Calculated properties

optB88-vdW//rev-vdW-DF2 run on the reaction N2H4* → 2 NH2* on Rh(211) precovered with 9.4 NH per nm², 1.07 nm² cell (remark: the same calculation in rev-vdW-DF2 missed its lab check on clean surfaces' barriers; the barrier may be too high, as the path starts above the reactants' lowest state; the layer rearranges into a higher form than its reference, and a lower one may exist; any barrier to entering the layer is left out) finished: transition-state energy relative to the gas-phase reactant = 0.12 eV
PBEsol on r2SCAN+rVV10 geometries run on a free-standing (101) film of 8 cation layers cut from polar orthorhombic (Pca21) Hf0.5Zr0.5O2, polar axis c, Hf and Zr in alternate planes, with 3 HCl taken up on each face per 37 Å² cell (remark: not checked against measurements; includes the effect of the field from its faces' net charge; it may have no barrier to the lower form; only metastable) finished: surface excess energy per unit area relative to the parent crystal and gaseous HCl at 0 K, averaged over both sides = 0.017 J/m^2, formation energy relative to monoclinic P21/c bulk and gas-phase HCl at 0 K = 60.2 meV per cation
ωB97X-D3(BJ) run on RuH(PF3)4 + HCl abstraction channel of the gas-phase Cl + RuH2(PF3)4 reaction finished: Hirshfeld charge q(Ru) in the first product = -0.03 e, new Cl–H bond length in the second product = 1.28 Å, Mayer bond index for the Cl-H bond formed in the second product = 0.99, Cl Hirshfeld charge (product 2) = -0.13 e
r2SCAN-D4/SMD//B3LYP-D4 with no outer waters and a literature proton hydration energy run on the aqueous half-reaction [Ce(H3SiO4)(H2O)7]³⁺ + e⁻ ⇌ [Ce(H3SiO4)(H2O)7]²⁺, ligand, in any protonation state: silicate (remark: the same calculation in ωB97M-V/SMD missed its lab check; the method's mean absolute error on like measurements is 0.26 V; Ce's f orbital was held fixed, which can move it by several kJ/mol) finished: standard reduction potential vs. SHE = 1.09 V
HSE06 run on ferroelectric orthorhombic hafnium oxide, Hf-site Ir, Δμ_i = 0 for all elements, relative to the elemental phases (remark: an unsure finite-size correction; a hybrid suits this metal reservoir poorly; not checked against measurements) finished: defect formation energy ΔH_D,q (q = -5, E_F = E_V) = 31.10 eV
PBEsol on HSE06 geometries run on rutile SnO2 (P42/mnm), Al on Sn's site next to Al on Sn's site, charge -1, spin 1/2, about Cs symmetry, nucleus: Sn with 6 O at 2.05 to 2.11 Å, 3.55 Å from the atom with the most spin finished: Voronoi spin population of the atom = -0.001 electrons
PBEsol run on tetragonal germanium dioxide, Pt diffusing interstitially, path: the lowest for long-range travel along one line, charge +2 (remark: not checked against measurements) finished: ΔP_min, lowest principal value of the transition-state elastic dipole tensor less the orientational average of the ground-state one (P > 0 for expansion) = -25.1 eV, middle eigenvalue of ΔP = P_saddle − ⟨P_ground state⟩, with ⟨ ⟩ the average over orientations (positive for lattice expansion) = 4.0 eV, largest eigenvalue of ΔP_ij = P_ij(saddle) − ⟨P_ij(ground state)⟩ averaged over orientations (positive for lattice expansion) = 4.0 eV
CCSD(T)//ωB97X-D3(BJ) run on WCl5 + H2O2 → W(OOH)Cl4 + HCl (gas-phase protonolysis) (remark: the same calculation in ωB97M-V missed its lab check on activation energies; strong spin-orbit coupling is left out; its basis overbinds saddles with such heavy atoms, so the barrier is probably too low) finished: enthalpy of the doublet transition state relative to the separated reactants at 298 K = 8.4 kJ/mol
RPBE run on nickel, C diffusing interstitially, path: the lowest for long-range travel (remark: this method missed its lab check) finished: energy barrier to migration with the cell volume changed hydrostatically by -1.5% = 1.649 eV, energy barrier to migration with the cell volume changed hydrostatically by +1.5% = 1.546 eV, E_m at -2% biaxial (111) in-plane strain, most favourable orientation = 1.571 eV, E_m under [100] uniaxial stress at -1% strain (most favourable orientation) = 1.603 eV, E_m under [100] uniaxial stress at +1% strain (most favourable orientation) = 1.584 eV
HSE06 run on •N≡Ga2Al dangling bond with an added H, near the interface of Si3N4 on polar-face Al0.25Ga0.75N, 1.1 Å deep in Al0.25Ga0.75N, interface 2, N-face (000-1) Al0.25Ga0.75N/Si3N4 (remark: one site in one model; shallow levels aren't counted; a lower structure may be missing) finished: stable charge state for E_F from E_V to E_C in Al0.25Ga0.75N = 0.00 e
HSE06 run on alpha-Al2O3 (R-3c), interstitial Fe, net spin 1 μB at charge -1 and 2 μB at charge -2 (remark: one charge is never the lowest (negative U); the spin is unsure; a lower electronic state was found; one vibration describes it poorly; from an extrapolated curve; such values missed their lab check) finished: Huang–Rhys factor in charge state -2, starting from the geometry of charge state -1 = 56
CCSD(T)//ωB97X-D3(BJ) run on RuCl2(CO)3 + CH3OH → Ru(CH3O)Cl(CO)3 + HCl (gas-phase protonolysis) (remark: the same calculation in ωB97M-V missed its lab check on transition metals' reaction enthalpies) finished: 298 K reaction enthalpy = 44.6 kJ/mol
r2SCAN+rVV10 run on single Pd adatom on the Au(111) surface (remark: this method missed its lab check on barriers) finished: ΔE_hop, easy direction = 0.128 eV
r2SCAN+rVV10 run on pristine C54 TiSi2(001), surface Ti atom (bonded to 8 Si, and to O of the adsorbate; level with the adsorbate-free surface's top heavy atom; one of 2 alike) beside intact adsorbed SO2, at a coverage of 0.64/nm² (remark: the thin slab distorts; the surface is metastable, as it has a lower form; at best metastable, as a reacted form is lower) finished: minimum bond distance r_min(Ti–Si) = 2.55 Å, largest bonded Ti–Si distance = 2.91 Å, distance from surface Ti to the bonded O atom of the adsorbate = 2.33 Å
RPBE + Boltzmann transport run on ScPtGa (Pnma, no. 62) (remark: the same calculation in r2SCAN missed its lab check) finished: phonon-limited electrical resistivity along a at 373 K = 29.5 uOhm cm, ρ_b(373 K), phonon-limited = 37.9 uOhm cm, phonon-limited electrical resistivity along c at 373 K = 58.8 uOhm cm, ρ_ph,avg at 373 K (average over directions) = 38.8 uOhm cm
r²SCAN run on amorphous In-Ga-Zn-O (In:Ga:Zn = 1:4:1), Ga atom (bonded to 4 O; 3.52 Å from the defect) at an O vacancy holding one H (charge +1; as H on metal; the missing O was bonded to 1 In, 1 Ga and 1 Zn; nearest metals Ga at 2.1 Å, Zn at 2.1 Å, In at 2.7 Å, Ga at 2.7 Å and Zn at 3.1 Å) (remark: not checked against measurements; a learned potential made the glass; without the cell's charged background, about 0.2 eV higher per unit of positive charge; with the core hole its sign may differ) finished: initial-state gallium 1s core-electron binding energy minus its mean value in the film without defects = 0.42 eV, ΔE_B(Ga 1s, initial state) with respect to the same site in the defect-free cell = 0.02 eV
PBEsol run on antipolar orthorhombic Pbca HfO2 with cation fractions of 3.12% aluminum and 3.12% vanadium, zero stress, one Hf30AlVO64 special quasirandom structure (SQS) (remark: not checked against measurements) finished: E − E_Pca2_1 = -9.1 meV per formula unit
TASK run on interstitial H near the interface of Al2O3 on Al0.25Ga0.75N(0001), 5.0 Å into the Al0.25Ga0.75N from interface 2, the N face, (000-1), of Al0.25Ga0.75N against Al2O3, bonded to 1 N at charge +1, bonded to 1 Al + 2 Ga at charge -1 (remark: one site in one model; a metastable level in HSE06; the same calculation in HSE06 missed its lab check) finished: (+1/0) charge transition level above the VBM of Al0.25Ga0.75N = 3.53 eV, (0/-1) charge transition level above the VBM of Al0.25Ga0.75N = 1.54 eV
HISS run on zinc telluride, missing Te atom, net spin moment: 1 μB for charge +1, 0 μB for charge 0 (remark: one charge is never the lowest (negative U); one vibration describes it poorly; from an extrapolated curve; such barriers missed their lab check, and real ones can be far lower) finished: classical thermal barrier for hole capture from the 1D configuration-coordinate model, starting charge state 0 = 0.01 eV, non-radiative hole-capture barrier by Marcus theory, starting from charge state 0 = 0.02 eV
r2SCAN+rVV10 run on hydroxylated monoclinic ZrO2(-111), with 4.5 bridging OH per nm², surface Zr atom (bonded to 6 O, and to N of the adsorbate; 1.3 Å below the adsorbate-free surface's top heavy atom) beside intact adsorbed BuNH2, coverage 0.75 per nm² (remark: a bond of the surface opens) finished: minimum bond distance r_min(Zr–O) = 2.06 Å, largest bonded Zr–O distance = 2.25 Å, distance from surface Zr to the bonded N atom of the adsorbate = 2.40 Å
PBEsol run on Sc- and Mo-codoped o-HfO2 (Pca2₁), Sc at 12.5% and Mo at 6.25% of the cation sublattice, zero stress, single Hf26Sc4Mo2O64 SQS cell, homogeneous polarization switching with polar and spacer layers interchanged (remark: not checked against measurements) finished: total energy change on polarization reversal with the dopant configuration frozen = 1.4 meV per formula unit, spontaneous polarisation along c, taken as half the switched charge = 49.6 μC/cm²
RPBE run on iron cluster (n = 4) on a bare TiC(100) substrate, putative global minimum, unreacted with the surface (remark: the same calculation in r2SCAN+rVV10 missed its lab check; a cluster changed between flat and heaped in this method) finished: average adatom–adatom binding energy per atom of the cluster, isolated-adatom reference (positive = attractive) = 0.78 eV, energy cost of splitting off one atom as an isolated adatom = 1.62 eV, excess energy per atom relative to the bulk metal = 0.90 eV, E_b/n relative to isolated gas-phase atoms (positive = bound) = 3.37 eV, fragmentation energy into adsorbed clusters of 2 and 2 atoms = 2.11 eV
ωB97M-V//ωB97X-D3(BJ) run on gas-phase ligand exchange CpMo(CO)2(allyl) + SiH(CH3)3 → CpMo(CO)2H + Si(CH2CHCH2)(CH3)3 finished: Eckart κ(T) for the highest transition state at T = 100 °C = 1, Eckart κ(T) for the highest transition state at T = 200 °C = 1, Eckart κ(T) for the highest transition state at T = 300 °C = 1, Eckart κ(T) for the highest transition state at T = 400 °C = 1
HSE06 run on Al-vacancy defect near the interface of pseudomorphically strained Al0.25Ga0.75N on GaN(0001), 3.5-Å depth in Al0.25Ga0.75N relative to interface 2, where Al0.25Ga0.75N meets the (000-1) N-face of GaN, 4 bonds to N (remark: one site in one model) finished: total spin moment in charge state -3 = 0.00 μ_B, minimum N–N distance across the vacancy (q = -3) = 3.52 Å